Simulation summary

DFT (LDA) gives HfMoReSe$_{8}$W (space group Pmm2) (remark: doubtful: it includes the strain energy of another functional's geometry) an energy of mixing from WMo2ReSe8 and WHf2ReSe8 in the Pmm2 structure of 39.33 meV/atom.